According to rev-vdW-DF2, solid Lu(C15H26NSi)(C4H14NSi2)2 (C15H26NSi has SMILES Cc1c(C)c(C)[c-]([Si](C)(C)N2CCCC2)c1C, C4H14NSi2 has SMILES C[SiH](C)[N-][SiH](C)C) (molecular crystal, space group P21/c, 4 formula units per primitive cell) has a density of 1.443 g/cm³ and a lattice constant along the unique axis of 18.969 Å.
According to DFT-PBEsol, the band of the Si-O stretch of O bonded to three La and Si (mixed with the symmetric La-O stretch of O bonded to three La and Si; one mode per cell) at the reacting site after the step O-H* + SiMe3(NMe2) → O-SiMe3* + HNMe2 on hydroxylated hexagonal La₂O₃(0001) with 10.0 × 10¹⁴ OH per cm² (cell area 1.2 nm²) (remark: not checked against measurements; one of several forms of this termination; the product may have lower forms; rough, from few k-points) has an infrared intensity (per cell, summed over both in-plane directions) of 44 km/mol.
According to DFT-r2SCAN, the Ti–C complex (Ti_Si–Cᵢ) in 4H-SiC (4H polytype, charge -2, on the Si site with 4 C at 1.88 to 1.89 Å and the C site with 4 Si at 1.88 to 1.90 Å, atom: Ti with 5 C at 1.96 to 2.07 Å, part of the defect) has a Bader charge of Ti (ground state) of 1.71 e.
At the HISS level, the O–vacancy complex (O_As–V_As) in zincblende GaAs (F4̄3m, no. 216) (total magnetization (μB): 1 for q = +1, 0 for q = 0, metastable minimum for q = +1) (remark: one charge is never the lowest (negative U); one vibration describes it poorly; from an extrapolated curve; such barriers missed their lab check, and real ones can be far lower) shows a classical capture barrier from the configuration-coordinate curves (hole capture at charge 0) of 0.00 eV and a Marcus capture barrier (hole capture at charge 0) of 0.00 eV.
At the ωB97M-V//r2SCAN+rVV10 level, the ligand transfer F* + TaCl5 → Cl* + TaFCl4, which hands Cl to a top Al atom (originally bonded to 3 O and 3 F) on F-terminated α-Al₂O₃(0001) (15.3 F/nm²) (1.37 nm² surface cell) (remark: r2SCAN+rVV10 missed its lab check on barriers; a lower path may exist; a surface atom is also pulled from its site) shows an activation barrier (from the adsorbed state) of 2.16 eV, a transition-state energy (relative to the separated reactants) of 1.75 eV and a reverse barrier (from an intermediate) of 0.30 eV.
According to ωB97M(2) with measured sublimation enthalpies, the reaction Ni(CH2CHCH2)Cp(g) + 88/5 O3(g) → Ni(s) + 8 CO2(g) + 17/5 H2(g) + 88/5 O2(g) + 8/5 H2O(g) (remark: the same calculation in ωB97M-V missed its lab check) has a reaction enthalpy at 298 K of -69.76 eV.
According to RPBE, Th diffusion along the coincidence interface of Ir(111) with bcc Ta(110) (commensurate 6:5 supercell, rotated 19.5°, with Ta strained 0.8%/-1.3%) (remark: the same calculation in r2SCAN missed its lab check; an idealized interface) has a segregation energy from its most stable site in bulk Ir (negative if bound) of -0.65 eV.
At the DFT-r2SCAN level, an O atom (bonded to 2 Ga and 1 Zn; 2.34 Å from the defect) at interstitial H (charge +1; as a hydroxyl; nearest metals Zn at 2.4 Å, Ga at 2.4 Å, Ga at 2.6 Å, Zn at 2.6 Å and Ga at 2.8 Å) in amorphous GaZnO_x (Ga/Zn = 2/1) (remark: such values missed their lab check; a learned potential made the glass; includes a lasting rearrangement of the glass) shows a quadrupole coupling C_Q of ¹⁷O of 5.97 MHz and a field-gradient asymmetry η of 0.34.
According to ωB97M-V/SMD//B3LYP-D4, the aqueous cleavage of the Si-O bond of SiH2(GeH3)-OH (a cluster model of SiGe) by H3PO4 (3 further explicit waters, etchant at 1 mol/L, direct path with no adduct) (remark: this method missed its lab check) has a Gibbs energy barrier at 25 °C (largest rise from the reactants or any minimum reached first) of 67.4 kJ/mol, a log10 of the Eyring rate per bond in s⁻¹ (25 °C, 1 mol/L of etchant) of 1.0 and a log10 of the second-order Eyring rate constant per bond in L mol⁻¹ s⁻¹ (25 °C, dilute limit) of 1.0.
According to HSE06+D3(BJ)//r2SCAN+rVV10, a 2-atom Ru nanocluster on the Ge(100)-(2×1) surface whose dimer atoms are each terminated by one H (lowest energy found, reactions with the surface allowed) (remark: the same calculation in r2SCAN+rVV10 missed its lab check; an atom lies within the surface; it reacts with the surface, and a lower structure may well be missing) has a binding energy per atom against isolated adatoms (positive if bound) of 0.25 eV.
According to DFT-PBEsol, a single Al adatom at an A step (with a square microfacet) of Ag(111) (remark: the same calculation in r2SCAN+rVV10 missed its lab check on metal adatoms; the adatom is metastable, as it's lower once it enters or rearranges the surface) has an adsorption energy at the step's foot, from the free atom (negative if bound) of -3.839 eV.
At the r2SCAN-D4/SMD//B3LYP-D4 level, the aqueous cleavage of the Sn-O bond of Sn(OH)3-OZn(OH)(H2O)2 (a cluster model of an oxide of In, Ga, Zn or Sn, such as IGZO or ITO) by oxalic acid (3 additional explicit water molecules, 1 M etchant, pathway in which the metal first binds the incoming group) (remark: this method missed its lab check; the metal has fewer neighbors than in many solids, so may react far more easily than its film; the metal may hold too few waters; ωB97M-V's barriers on metals are below measured ones; forms with a further bridge, which can be much lower, were left out) shows a Gibbs energy barrier at 25 °C (largest rise from the reactants or any minimum reached first) of 78.1 kJ/mol and a log10 of the Eyring rate per bond in s⁻¹ (25 °C, 1 mol/L of etchant) of -0.9.